Computed values

| compound | symmetry | case | functional | result |
|---|---|---|---|---|
| TiNi5Cu2 | I4/mmm | neutral Ni vacancy (next to 8 Ni and 4 Ti), 32-atom cell | PBEsol+DMFT | largest long-lived d-shell local moment in the paramagnetic state 0.111 μB; maximum equal-time d-shell moment 1.614 μB |
| VTe3 | P21/m | - | PBEsol+DMFT | largest long-lived d-shell local moment in the paramagnetic state 0.854 μB; maximum equal-time d-shell moment 2.063 μB; quasi-particle mass in units of the bare band mass 1.951 |
| WTiSi2C4 | #156 | Sn dopant on a Si site (site 2 of 2), Sn doping level: 25% | PBEsol+DMFT | largest long-lived d-shell local moment in the paramagnetic state 0.087 μB; maximum equal-time d-shell moment 1.464 μB |
| Co2B | #140 | - | PBEsol+DMFT | largest long-lived d-shell local moment in the paramagnetic state 0.458 μB; maximum equal-time d-shell moment 1.493 μB |
| CrPd2Au | #123 | neutral vacancy on the Cr sublattice, 32-site supercell | PBEsol+DMFT | largest long-lived d-shell local moment in the paramagnetic state 4.366 μB; maximum equal-time d-shell moment 4.449 μB |
| Rh4P4Se3S | R3 | - | PBEsol+DMFT | largest long-lived d-shell local moment in the paramagnetic state 0.000 μB; maximum equal-time d-shell moment 1.176 μB |
| TiWO3 | #12 | (100) surface plane, 5.2 Å thick layer | PBEsol+DMFT | largest long-lived d-shell local moment in the paramagnetic state 0.079 μB; maximum equal-time d-shell moment 1.209 μB; quasi-particle mass in units of the bare band mass 1.057 |
| LaScRhSi2 | #119 | (100) surface plane, 4.2 Å thick layer | PBEsol+DMFT | largest long-lived d-shell local moment in the paramagnetic state 0.037 μB; maximum equal-time d-shell moment 1.179 μB; quasi-particle mass in units of the bare band mass 1.020 |
| NiCo4 | #139 | - | PBEsol+DMFT | largest long-lived d-shell local moment in the paramagnetic state 0.791 μB; maximum equal-time d-shell moment 1.610 μB; quasi-particle mass in units of the bare band mass 2.156 |
| LaNiO2 | P4/mmm | - | PBEsol+DMFT | largest long-lived d-shell local moment in the paramagnetic state 0.818 μB; maximum equal-time d-shell moment 1.081 μB |
| CoPd3Zn4 | P4/mmm | - | PBEsol+DMFT | largest long-lived d-shell local moment in the paramagnetic state 0.194 μB; maximum equal-time d-shell moment 1.311 μB; quasi-particle mass in units of the bare band mass 1.232 |
| TiNi2Al | #225 | - | PBEsol+DMFT | largest long-lived d-shell local moment in the paramagnetic state 0.105 μB; maximum equal-time d-shell moment 1.605 μB; quasi-particle mass in units of the bare band mass 1.296 |